Computed values

wurtzite Al0.67Sc0.33N(0001) capacitor with Zr(0001) electrodes under short-circuit boundary conditions, monodomain ordered-alloy slab of 8 cation planes, minority cations forming zigzag chains, hcp Zr strained to be commensurate with the slab
functional: PBEsol with a finer k-mesh on r2SCAN+rVV10 geometries
remark: the same calculation in r2SCAN+rVV10 missed its lab check; an interface reacted; a band edge may be pinned at the Fermi level; includes any change in the interface's bonding
change in electron Schottky barrier height on polarization reversal (P away from minus toward the electrode): -0.07 eV

reaction CuCl(C2H4)(g) + e⁻ → CuCl⁻(g) + C2H4(g)
functional: PBE0-D3(BJ)//ωB97X-D3(BJ)
remark: not checked against measurements
thermodynamic energy threshold E_thr at 0 K: 0.31 eV

the gas-phase dissociative ionization e⁻ + Pd(PF3) → Pd + PF3⁺ + 2 e⁻
functional: ωB97M-V//ωB97X-D3(BJ)
remark: not checked against measurements
thermodynamic energy threshold E_thr at 0 K: 13.10 eV

clean (110) surface of RuAl, C atom (bonded to H and 2 C, and to Ru of the surface; one of 2 alike) of intact adsorbed CoCp2, surface coverage 1.00 nm⁻²
functional: RPBE ΔSCF on r2SCAN+rVV10 geometries
remark: its lab check passed, but had no case like this; partly dissociated, with a bond stretched by over 18%; at best metastable, as a reacted form is lower
C 1s BE (vs. EF, one-point calibration to experiment): 283.96 eV

abstraction saddle point of the gas-phase reaction Zn(CH3)2 + CH3 → Zn(CH2)(CH3) + CH4, reaction path with spin multiplicity 2
functional: ωB97X-D3(BJ)
magnitude of the imaginary wavenumber: 1744 1/cm
net Hirshfeld charge on the first reactant moiety: 0.02 e
net spin population on the first reactant fragment: 0.49

gaseous Bi(NMe2), name: (dimethylamido)bismuth
functional: binary-encounter-Bethe (BEB) theory on Hartree-Fock orbitals with an ωB97M-V threshold
remark: not checked against measurements; its ionization threshold is unsure; a ground state's spin is unsure
electron-impact TICS at 50 eV: 12.5 Å²
electron-impact TICS at 70 eV: 12.8 Å²
electron-impact TICS at 100 eV: 12.1 Å²
electron-impact TICS at 200 eV: 9.23 Å²
electron-impact TICS at 500 eV: 5.26 Å²
electron-impact TICS at 1000 eV: 3.15 Å²

BCl3 on the Si(100)-(2×1):Cl surface, one Cl on every dimer atom, molecular adsorption, coverage 0.85 nm⁻²
functional: RPA+rSE@PBEsol//r2SCAN+rVV10
remark: not checked against measurements
electronic adsorption energy ΔE_ads, exothermic negative: -0.24 eV

the reaction H2* + F* → HF* + H* on Mo(110) precovered with 8.0 O per nm², 1.12 nm² cell
functional: harmonic transition-state theory on optB88-vdW//rev-vdW-DF2
remark: the same calculation in rev-vdW-DF2 missed its lab check on clean surfaces' barriers
log10 k_fwd (s⁻¹ per site, unit coverages) at 200 °C: 0.4
log10 k_fwd (s⁻¹ per site, unit coverages) at 300 °C: 2.1
log10 k_fwd (s⁻¹ per site, unit coverages) at 400 °C: 3.3
300 °C reverse rate constant per site at unit coverages, log10(k/s⁻¹): 9.4

zinc-blende GaAs [F-43m], Ru on Ga's site, charge +1, no free-carrier scattering
functional: PBEsol (partly with r2SCAN force constants) + T-matrix and Boltzmann transport
remark: the same calculation in r2SCAN missed its lab check on dopants that give free carriers; the defect's scattering is probably a little low; from a small supercell, whose images affect the defect strongly
phonon thermal conductivity at room temperature and a defect density of 1 × 10¹⁷ cm⁻³: 35.9 W m-1 K-1
300 K lattice thermal conductivity at a defect density of 1E18 cm-3: 35.8 W m-1 K-1
phononic thermal conductivity at room temperature with 1 × 10¹⁹ defects per cubic centimetre: 35.0 W m-1 K-1
lattice thermal conductivity (LTC) with 1 × 10^20 defects/cm^3 at room temperature: 29.4 W m-1 K-1
lattice thermal conductivity at room temperature for a defect concentration of 1 × 10²¹ cm⁻³: 16.3 W m-1 K-1

MoO(OH)Br2* → MoOBr2* + OH* on the Mo/N-terminated β-Mo2N(001) surface
functional: optB88-vdW//rev-vdW-DF2
remark: the same calculation in rev-vdW-DF2 missed its lab check
barrier height from the adsorbed reactant to the transition state: 0.98 eV

free-standing ZrO2 slab (parent phase: polar orthorhombic Pca21, orientation: (011), cation layers: 8), polar axis c, with 1 × (O added as a peroxide) on each face per 38 Å² cell, faces named by its polarization as cut
functional: LDA on r2SCAN+rVV10 geometries
remark: not checked against measurements; the film left that phase as it relaxed, and what it became depends on the search
surface excess energy per unit area relative to the parent crystal and gaseous O2 at 0 K, averaged over both sides: 1.321 J/m2
energy measured from the monoclinic (P21/c) bulk and a reservoir of free O2 at 0 K: 430.0 meV per cation
vacuum level on the side the polarization points toward minus that on the opposite side: -0.01 eV

self-trapped holes (a peroxide at charge +2) in amorphous InGaZnO4 (cooled at 3 K/ps), on atoms within a few Å of an O site at the top of the valence band, originally bonded to Ga at 1.80 Å, Zn at 1.91 Å, Zn at 1.98 Å, Fermi level at the conduction band minimum, against the perfect film
functional: HSE06
remark: a learned potential made the glass; not checked against measurements, and a related check on crystals missed; one site in one model
defect formation energy, q = +2: 3.75 eV